Computed values

Q: What does harmonic transition-state theory on RPBE//rev-vdW-DF2 give for the surface reaction Al(CH3)2Cl(ads) → Al(CH3)2(ads) + Cl(ads) on Al/Sc-terminated Al3Sc(111) initially covered with 7.7 Br adatoms per nm² (lateral cell area: 1.16 nm²) (remark: the saddle has no imaginary mode on a rigid slab; the saddle is mainly another motion than the bond's breaking; may be too fast, as any rise to the separated fragments isn't counted; the reactant is unbound in this method, so this means little)?
A: The base-10 logarithm of the forward reaction rate constant in s⁻¹ at 200 °C is -6.9, the base-10 logarithm of the forward reaction rate constant in s⁻¹ at 300 °C is -3.8 and the base-10 logarithm of the forward reaction rate constant in s⁻¹ at 400 °C is -1.7.

Q: What does RPBE//rev-vdW-DF2 give for the reaction Hf(CH3O)(MeCp)2(CH3)(NH)* + H* → Hf(CH3O)(MeCp)2(NH)* + CH4* on Hf/N-terminated HfN(100) (remark: a much lower path may exist)?
A: The ETS − EIS, with the reactants adsorbed separately as the initial state is 2.51 eV.

Task: estimate the DFT-r2SCAN result for the 16 O atoms (those within 4 Å of the defect) at an O vacancy holding one H (charge -1; as H on metal; the missing O was bonded to 3 In and 1 Zn; nearest metals In at 1.6 Å, In at 2.0 Å, Zn at 2.3 Å, In at 2.7 Å and In at 3.6 Å) in amorphous In-Zn-O with In:Zn = 1:3 (remark: not checked against measurements; a learned potential made the glass; it may ionize in a larger cell; metals trap two of the electrons, and in HSE06 such forms are almost never as stable as charge +1; without the cell's charged background, about 0.2 eV higher per unit of positive charge).
Answer: average initial-state O 1s core-level binding energy shift relative to the same atoms in the defect-free structure -0.18 eV

Q: What does r2SCAN+rVV10 give for the reaction NiCl2(PMe3)* → NiCl2(PMe3)(g) at the added Ni atom (originally bonded to 3 Ni) on Ni(111) with a single adatom (A = 1.30 nm² per surface cell) (remark: not checked against measurements; a state may be metastable; a structure isn't fully relaxed; another spin state is close in energy)?
A: The desorption energy of the volatile etch product is 3.55 eV.

Q: What does DFT-r2SCAN give for substitutional Cd solute at the (221)[1-10] Σ9 symmetric tilt grain boundary of fcc Al (0.48 nm² of boundary per Cd atom, tensile test along the boundary normal at T = 0 K, in-plane lattice constants held fixed, 80-site bicrystal, shortest in-plane dimension 5.6 Å, boundary separation 14 Å, zero strain at the length of the solute-free bicrystal)?
A: The d_Al–Al, most-stretched bond, at 0% strain is 2.82 angstrom and the radius of the largest empty sphere between nuclei at 0% strain is 2.2 angstrom.

Task: estimate the DFT-HSE06 result for amorphous SnO2 containing an H_i defect (remark: a learned potential made the glass; not checked against measurements; only 4 of 18 sites gave a value; in r2SCAN it would probably ionise first at some sites; a larger cell would probably lower r2SCAN's barrier at some sites).
Answer: σ of the lowest single-hop energy barrier over sites, metal-bound H → hydroxyl, charge -1 0.43 eV

Task: estimate the DFT-r2SCAN result for m-phase ZrO2 (P21/c) containing zinc at 6.25% and tungsten at 6.25% of all cations (fully relaxed Zr28Zn2W2O64 supercell, one special quasi-random structure) (remark: not checked against measurements).
Answer: relative energy (polar Pca2_1 phase = 0) -43.6 meV per formula unit

Q: What does HSE06 on r2SCAN geometries give for an O atom (bonded to 2 In and 2 Zn; 3.05 Å from the defect) at an O vacancy (charge 0; the missing O was bonded to 3 In and 1 Zn; nearest metals Zn at 1.6 Å, In at 2.0 Å, In at 2.0 Å, In at 2.9 Å and In at 3.1 Å) in amorphous In-Zn-O with In:Zn = 1:1 (remark: such values missed their lab check; a learned potential made the glass)?
A: The ¹⁷O quadrupolar coupling constant C_Q is -3.26 MHz.

Task: estimate the DFT-r2SCAN result for a vanadium dopant on a lanthanum site in hexagonal lanthana (No. 164) (charge +2, atom: O with 5 La at 2.40 to 2.85 Å, 3.6 Å from the defect).
Answer: O Bader charge q (ground state) -1.40 e and O Bader charge variation ΔQ with respect to the perfect lattice 0.04 e

Task: estimate the PBEsol on rescaled r2SCAN geometries result for an added sulfur atom in amorphous Ti42Si8N50 (cell-averaged, most favourable site 50 % filled, coexisting with ideal triplet S2 gas) (remark: not checked against measurements; the glass itself settled at a site, which makes this unsure; a most stable site has a host atom moved to another place, and a lower one may have been missed; a cell of the glass isn't fully settled; a site's energy may be too low, if the glass itself settled; a learned potential made the glass).
Answer: log₁₀[p_gas(25 °C)/bar] -92.0, log₁₀[p_gas(100 °C)/bar] -71.5 and log₁₀[p_gas(400 °C)/bar] -35.4

Q: What does r2SCAN+rVV10 give for one Kr atom in MgAl2O4 with an amorphous structure (at one cell's bottleneck, in a ring of 5 Al and 5 O atoms, centred 1.59 Å from the nearest atom of the undisturbed glass, closest contact Kr to O 2.54 Å) (remark: not checked against measurements; a learned potential made the glass; bonds of the glass change; a lower path may be missing; the top is approximate, as no saddle converged)?
A: The permeation barrier (highest point on the lowest-barrier path through the glass, relative to the free gas) is 5.22 eV, the activation energy for diffusion, from the most stable site to the top of the easiest path through the glass is 4.05 eV and the ΔE_ZPE for the barrier to permeation is 0.03 eV.

Task: estimate the HISS result for S on Si's site with added H near the interface of SiO2 on Si0.75Ge0.25(001) strained to Si (3.9 Å from interface 1 on the Si0.75Ge0.25 side) (remark: one site in one model; the same calculation in HSE06 missed its lab check).
Answer: energy of the +1/0 transition level relative to the valence-band edge of Si0.75Ge0.25 1.00 eV